Y$_4$ZrRh$_5$ [P4/mmm, #123] by r2SCAN => intermediate principal plasma energy normalized to the largest 0.78, solar absorptance of a flat surface 42 %, luminous transmittance in daylight (10 nm film) 43 %, Q$_{LSP}$ (−ε′/ε″) at 633 nm 0.37, 633 nm reflectivity 52 %, reflectance difference between polarizations at 633 nm 1 points